Simulation summary

r²SCAN predicts that cubic perovskite BaBiO3 (at a pressure of 16 GPa) has a R(589 nm) of 5.631 %, a refractive index at 589 nm of 0.642, an extinction coefficient k at 589 nm of 0.159, a refractive index at 193 nm of 2.278 and an extinction coefficient k at 193 nm of 0.719.
mBJ gives orthorhombic Y5Ga3N8 [C222] (remark: doubtful) an electron effective mass of 0.46 m₀.
evGW0@r2SCAN predicts that MgZnSSe [Pm] (+1.6% biaxial strain in the (001) plane) has a calculated direct gap Eg,dir of 3.794 eV.
r²SCAN gives tetragonal NdRu2AsP [I4mm] a volume per atom of 17.6 Å³ per atom.
MVS predicts that rhombohedral KNa2YCl6 [R3] (biaxial ε∥ = -3%, (0001) plane) has a calculated direct gap Eg,dir of 6.236 eV.
HSE predicts that tetragonal Hf2FeIn [P4/mmm] has a K0 of 124 GPa.
GGA-PBEsol predicts that W2CoPt4Cu [P4/mmm] has a volume per atom of 14.2 Å³ per atom.
r²SCAN predicts that hexagonal NaCaLuH6 [P-6] (biaxial ε∥ = -0.8%, (11-20) plane) (remark: doubtful) has a reciprocal of the direction-averaged inverse hole effective mass of 1.762 m₀.
HSE gives HfZr2TiN2 [Amm2] a calculated band gap of 0.00 eV.
GGA-PBEsol predicts that D024 ZrPd3 has a D_calc of 10.90 g/cm3, a mean NN distance of 2.782 Å, a lattice parameter along the a axis of 5.605 Å, a lattice constant c of 9.197 Å and a mean bond length between the Zr site and its 12 nearest neighbours of 2.812 Å. Experimentally, ZrPd3 (P63/mmc) has a = 5.623, c = 9.254 Å (TiNi3 type).
PBEsol+SOC gives trigonal InNiGaF6 [P312] a max. atomic spin moment ms of 1.663 Bohr magnetons and a maximum absolute site-resolved orbital moment m_orb of 0.160 Bohr magnetons.
r²SCAN predicts that cubic Ba2CoOsO6 [Fm-3m] (remark: not the ground state) has a formation energy per atom of -2.07 eV/atom.
GGA-PBEsol predicts that rhombohedral perovskite KNbO3 (biaxial ε∥ = -2%, (10-10) plane) has a calculated direct gap Eg,dir of 2.598 eV.
GGA-PBEsol gives orthorhombic Ti2TaSi3 [Cmmm] a formation energy per atom of -0.52 eV/atom.
optB88-vdW gives monoclinic ZrNb2VN4 [P2/m] (FM state) a net magnetization of 0.15 μB/atom.
SCAN predicts that LiMgFeO3 [Imm2] (+0.75% uniaxial strain along [001]) has a max. atomic spin moment ms of 4.052 Bohr magnetons.
PET-MAD-S 1.6 (machine-learned potential) gives trigonal RbLiAgF6 [P-31c] a lowest zone-center optical phonon frequency (negative if imaginary) of -176.0 cm^-1.
MACE-MPA-0 (machine-learned potential) predicts that trigonal VSiC2 [P3m1] has a K0 of 170 GPa.
CHGNet 0.3.0 (machine-learned potential) predicts that 36H-SiC (biaxial ε∥ = -2.25%, (0001) plane) has an E_strain of 11.78 meV/atom and a ⟨σ∥⟩ (tension positive) of -8.707 GPa.
r²SCAN gives cubic Y6In2N [Fm-3m] a formation energy per atom of -0.80 eV/atom.
GGA-PBEsol predicts that hexagonal NaNbSe2 [P-6m2] has a lowest zone-center optical phonon frequency (negative if imaginary) of 126.2 cm^-1.
HSE predicts that monoclinic HfZrS2Se2 [Cm] has a calculated band gap of 1.36 eV.
r²SCAN gives orthorhombic Hf3Ti2In3 [Immm] an electronic DOS in a window of about ±0.2 eV centered on the Fermi energy of 0.738 states/eV per atom, a Hill-averaged shear modulus GH of 51.70 GPa, an isotropic Young's modulus in the Voigt–Reuss–Hill (VRH) scheme of 134.2 GPa, a Poisson's ratio from the Hill-averaged bulk and shear moduli of 0.298, a polycrystalline longitudinal sound velocity of 4.256 km s⁻¹ and a speed of sound (shear waves, polycrystal) of 2.282 km s⁻¹.
optB88-vdW gives orthorhombic Nb5Mo [Cmmm] a volume per atom of 17.7 Å³ per atom.
HSE gives orthorhombic ScTa5 [Cmmm] (at a pressure of 1 GPa) an electronic DOS in a window of about ±0.2 eV centered on the Fermi energy of 0.997 states/eV per atom.
r²SCAN predicts that rhombohedral PdPbF6 [R-3m] has a Hill-averaged shear modulus GH of 22.04 GPa, an isotropic Young's modulus in the Voigt–Reuss–Hill (VRH) scheme of 59.88 GPa, a second-order elastic constant C11 of 87.85 GPa, a second-order elastic constant C12 of 60.89 GPa and a second-order elastic constant C13 of 48.75 GPa.
r²SCAN predicts that orthorhombic BaZn2Si [Pmmn] has a speed of sound (shear waves, polycrystal) of 2.394 km s⁻¹ and an elastic Debye temperature θD of 280.8 K.
HSE gives monoclinic InCu3Se2 [C2/m] a calculated direct gap Eg,dir of 0.880 eV and a reciprocal of the direction-averaged inverse hole effective mass of 0.433 m₀.
MEAM (force field) gives monoclinic Fe3Ni7 [C2/m] (biaxial ε∥ = +4.5%, (001) plane) a volume per atom of 12.0 Å³ per atom.
GGA-PBEsol predicts that rhombohedral PbHg2MgTe4 [R3m] (remark: doubtful: the gap is so narrow that the bands may be inverted) has an electron effective mass of 0.07 m₀.
HSE predicts that tetragonal YHf2Al4 [I4/mmm] (biaxial ε∥ = +1.6%, (001) plane) has a calculated band gap of 0.00 eV.
GGA-PBEsol gives Ca2TiSnPN3 [Pm] (+2.4% biaxial strain in the (001) plane) a volume per atom of 15.0 Å³ per atom.